Computed values

At the the study of a defect in HSE06 (with r2SCAN's lattice and size correction) level, substitutional Zr on the Ga site (ZrGa) in CuGaSeS (Cc, No. 9) shows a HSE06 zirconium donor ionization energy of 0.54 eV and a HSE06 depth of the defect's deepest level from the nearer band edge of 0.54 eV.